- Bi3Mn2 (R-3c): DFT-PBEsol transverse elastic wave velocity in the polycrystal 1.535 km/s, elastic Debye temperature θ_D 177.0 K
- Mo6Nb (R-3), (10-10) surface, film 10.2 angstroms in thickness: HSE12s calculated bandgap energy 0.0 eV
- Sn3GeSi10 (Cm): DFT-PBEsol DOS within ~0.4 eV of E_F 0.124 states/eV per atom
- Al6RhBa (P4/mmm), neutral Rh(i) center, 32-atom supercell, elemental reference states: DFT-PBEsol defect formation energy -1.8 eV